Simulation summary

LaTiO3 [R-3c] by PBEsol+Gutzwiller -> mass enhancement by the Gutzwiller approximation 1.11, electronic heat capacity coefficient γ by the Gutzwiller approximation, per formula unit 8.2 mJ/(mol K²), root-mean-square local moment along one axis by the Gutzwiller approximation, on the most magnetic site 1.32 μB
actinium nickel oxide AcNiO₃ [Pm3̄m, #221] by PBEsol+Gutzwiller -> mass enhancement by the Gutzwiller approximation 1.22, electronic heat capacity coefficient γ by the Gutzwiller approximation, per formula unit 3.9 mJ/(mol K²), root-mean-square local moment along one axis by the Gutzwiller approximation, on the most magnetic site 1.21 μB
Ni6InSn [P-6m2] by PBEsol+Gutzwiller -> mass enhancement by the Gutzwiller approximation 1.17, electronic heat capacity coefficient γ by the Gutzwiller approximation, per formula unit 10.5 mJ/(mol K²), root-mean-square local moment along one axis by the Gutzwiller approximation, on the most magnetic site 1.09 μB